rutile (001) TiO2/ZrO2 SL, 2 and 1 cation planes in turn, stress-free, space group C2/c, the ideal rutile cell's axes a ≤ b, single domain at 0 K and fixed strain / DFT (PBEsol) (remark: the same calculation in r2SCAN+rVV10 missed its lab check; the rutile cell can't hold a distortion that may lower it; undoped rutile TiO2 comes out much too soft) / lowest principal static permittivity 107 / middle principal static permittivity 112 / highest principal static permittivity 171
rutile-type TiO2 with 2 substitutional Al on the Ti sublattice and 1 vacancy on the O sublattice per 8-formula-unit cell, lowest arrangement found, (110) film at +1% biaxial strain, space group Cm, the ideal rutile cell's axes a ≤ b, single domain at 0 K and fixed strain / DFT-LDA (remark: the same calculation in r2SCAN+rVV10 missed its lab check; the cell is polar, so this may be a frozen ferroelectric's response; undoped rutile TiO2 comes out much too soft) / lowest principal static permittivity 35.1 / middle principal static permittivity 40.3 / highest principal static permittivity 117
MgO:Be (rock salt, 1 Be_Mg in 16 f.u.), (111) film at +2% biaxial strain, space group Cm, pseudocubic axes a ≤ b ≤ c, single domain at 0 K and fixed strain / DFT (PBEsol) (remark: the same calculation in r2SCAN+rVV10 missed its lab check; r2SCAN+rVV10 misses the rise in permittivity seen in real (Be,Mg)O films) / lowest principal static permittivity 10.9 / middle principal static permittivity 11.2 / highest principal static permittivity 11.5
perovskite-type SrTiO3 in which yttrium replaces 1 of the titanium atoms and fluorine replaces 1 of the oxygen atoms in 8 formula units, lowest arrangement found, stress-free, space group P1, pseudocubic axes a ≤ b ≤ c, single domain at 0 K and fixed strain / DFT (PBEsol) (remark: the same calculation in r2SCAN+rVV10 missed its lab check; the cell is polar, so this may be a frozen ferroelectric's response; omits the quantum motion that keeps real SrTiO3 non-polar) / lowest principal static permittivity 43.1 / middle principal static permittivity 58.5 / highest principal static permittivity 68.7
layered Ruddlesden-Popper perovskite Sr3Ti2O7, (001) film at +3% biaxial strain, space group Cmc21, the ideal Ruddlesden-Popper cell's axes a ≤ b, single domain at 0 K and fixed strain / DFT-LDA (remark: the same calculation in r2SCAN+rVV10 missed its lab check; the cell is polar, so this may be a frozen ferroelectric's response) / lowest principal static permittivity 20.9 / middle principal static permittivity 49.1 / highest principal static permittivity 71.6
rutile-type TiO2 with 2 substitutional Al on the Ti sublattice and 1 vacancy on the O sublattice per 12-formula-unit cell, lowest arrangement found, stress-free, space group Pm, the ideal rutile cell's axes a ≤ b, single domain at 0 K and fixed strain / r²SCAN+rVV10 with PBEsol's Born charges and ε∞ (remark: this method missed its lab check; the cell is polar, so this may be a frozen ferroelectric's response; undoped rutile TiO2 comes out much too soft) / lowest principal static permittivity 59.5 / middle principal static permittivity 90.4 / highest principal static permittivity 238
rutile (001) TiO2/SiO2 SL, 7 and 1 cation planes in turn, stress-free, space group C2/m, the ideal rutile cell's axes a ≤ b, single domain at 0 K and fixed strain / r²SCAN+rVV10 with PBEsol's Born charges and ε∞ (remark: this method missed its lab check; undoped rutile TiO2 comes out much too soft) / lowest principal static permittivity 94.2 / middle principal static permittivity 106 / highest principal static permittivity 138
layered Ruddlesden-Popper perovskite Sr3Zr2O7, (001) film at 0% biaxial strain, space group Cmc21, the ideal Ruddlesden-Popper cell's axes a ≤ b, single domain at 0 K and fixed strain / DFT (PBEsol) (remark: not checked against measurements) / lowest principal static permittivity 19.2 / middle principal static permittivity 29.1 / highest principal static permittivity 36.0